When Y4AgS2 (R-3m) is calculated with r2SCAN meta-GGA, the calculated density is 5.06 g/cm^3, the decomposition energy (negative if stable) is 98 meV per atom, the E_coh is 4.92 eV atom⁻¹ and the electronic density of states at the Fermi level N(EF) is 0.76 per eV per atom.
We ran r2SCAN meta-GGA on Li2CuGa3 (P3m1) and found that its calculated density is 5.60 g/cm^3, its decomposition energy (negative if stable) is 91 meV per atom, its E_coh is 2.82 eV atom⁻¹ and its electronic density of states at the Fermi level N(EF) is 0.23 per eV per atom.
We ran r2SCAN meta-GGA on Hf3Cu4Ga4 (Immm) and found that its calculated density is 10.49 g/cm^3, its decomposition energy (negative if stable) is 4 meV per atom, its E_coh is 4.61 eV atom⁻¹ and its electronic density of states at the Fermi level N(EF) is 0.29 per eV per atom.
When RbAg3Te2 (C2/m) is calculated with r2SCAN+rVV10, the calculated density is 6.53 g/cm^3, the decomposition energy (negative if stable) is -18 meV per atom and the E_coh is 2.99 eV atom⁻¹.
When Ba2Zn5Ge3 (P4mm) is calculated with r2SCAN+rVV10, the calculated density is 6.43 g/cm^3, the decomposition energy (negative if stable) is 21 meV per atom, the E_coh is 2.93 eV atom⁻¹ and the electronic density of states at the Fermi level N(EF) is 0.31 per eV per atom.
We ran r2SCAN meta-GGA on Dy4GeSe3 (I4/mmm) and found that its calculated density is 8.28 g/cm^3, its decomposition energy (negative if stable) is -5 meV per atom and its electronic density of states at the Fermi level N(EF) is 0.32 per eV per atom.
When Y7InO12 (P1) (spin-unpolarized) is calculated with r2SCAN meta-GGA, the calculated density is 5.22 g/cm^3 and the E_coh is 6.83 eV atom⁻¹.
We ran r2SCAN meta-GGA on Gd3CdO (Pm-3m) and found that its calculated density is 8.78 g/cm^3, its decomposition energy (negative if stable) is 31 meV per atom, its E_coh is 4.57 eV atom⁻¹ and its electronic density of states at the Fermi level N(EF) is 0.50 per eV per atom.
When ZrTi2O (P1) (spin-unpolarized) is calculated with r2SCAN meta-GGA, the calculated density is 5.59 g/cm^3, the E_coh is 5.95 eV atom⁻¹ and the electronic density of states at the Fermi level N(EF) is 0.374 per eV per atom.
We ran r2SCAN meta-GGA on Fe7Co2 (P-3m1) and found that its calculated density is 8.19 g/cm^3, its decomposition energy (negative if stable) is 11 meV per atom, its E_coh is 4.79 eV atom⁻¹ and its electronic density of states at the Fermi level N(EF) is 0.33 per eV per atom.
We ran r2SCAN meta-GGA on AgPb2 (I4/mcm) (spin-unpolarized) and found that its calculated density is 11.07 g/cm^3, its E_coh is 2.82 eV atom⁻¹ and its electronic density of states at the Fermi level N(EF) is 0.376 per eV per atom.
We ran r2SCAN meta-GGA on Tl3(CO3)F (P63/m) and found that its calculated density is 7.82 g/cm^3, its decomposition energy (negative if stable) is 6 meV per atom and its E_coh is 4.29 eV atom⁻¹.
We ran r2SCAN+rVV10 on Cu2MgGeTe4 (I-42m) and found that its calculated density is 5.44 g/cm^3, its decomposition energy (negative if stable) is 31 meV per atom and its E_coh is 3.33 eV atom⁻¹.
We ran r2SCAN meta-GGA on SrCaO2 (R-3m) and found that its calculated density is 4.30 g/cm^3, its decomposition energy (negative if stable) is 28 meV per atom and its E_coh is 5.46 eV atom⁻¹.
When zinc tungsten oxide (P2/c) is calculated with r2SCAN meta-GGA, the calculated density is 7.91 g/cm^3, the decomposition energy (negative if stable) is -54 meV per atom and the E_coh is 5.61 eV atom⁻¹. In the lab, it shows a density of 7.87 g/cm³.
When ScFeC2 (P4/nmm) (no spin) is calculated with r2SCAN meta-GGA, the calculated density is 5.16 g/cm^3, the E_coh is 6.18 eV atom⁻¹ and the electronic density of states at the Fermi level N(EF) is 0.719 per eV per atom.
When CrSn15Te16 (Im-3m) is calculated with r2SCAN+rVV10, the calculated density is 6.46 g/cm^3, the decomposition energy (negative if stable) is 22 meV per atom, the E_coh is 3.26 eV atom⁻¹ and the electronic density of states at the Fermi level N(EF) is 0.14 per eV per atom.
When Pr7CrNb8O32 (C2) is calculated with r2SCAN meta-GGA, the calculated density is 5.96 g/cm^3 and the decomposition energy (negative if stable) is 43 meV per atom.
When Ti5CuBi3 (P63/mcm) is calculated with r2SCAN+rVV10, the calculated density is 9.29 g/cm^3, the decomposition energy (negative if stable) is -7 meV per atom, the E_coh is 4.29 eV atom⁻¹ and the electronic density of states at the Fermi level N(EF) is 0.54 per eV per atom.
We ran r2SCAN+rVV10 on Zr5GeSb3 (P63/mcm) and found that its calculated density is 7.86 g/cm^3, its decomposition energy (negative if stable) is -28 meV per atom, its E_coh is 5.63 eV atom⁻¹ and its electronic density of states at the Fermi level N(EF) is 0.48 per eV per atom.
When YPd7Au4 (P-1) is calculated with r2SCAN meta-GGA, the calculated density is 13.57 g/cm^3, the decomposition energy (negative if stable) is 13 meV per atom, the E_coh is 4.23 eV atom⁻¹ and the electronic density of states at the Fermi level N(EF) is 0.30 per eV per atom.
We ran r2SCAN meta-GGA on In11Sn4 (P42/mnm) and found that its calculated density is 7.08 g/cm^3, its E_coh is 2.54 eV atom⁻¹ and its electronic density of states at the Fermi level N(EF) is 0.52 per eV per atom.
We ran r2SCAN meta-GGA on magnesium telluride (F-43m) and found that its calculated density is 3.73 g/cm^3, its decomposition energy (negative if stable) is -524 meV per atom and its E_coh is 3.05 eV atom⁻¹. As measured, MgTe (phase not stated) has a density of 3.86 g/cm³ (hexagonal) and a cohesive energy of 571 kJ/mol (heats of formation).
We ran HSEsol on MoAl31Bi16Sb16 (P1) and found that its calculated density is 5.39 g/cm^3 and its decomposition energy (negative if stable) is 80 meV per atom.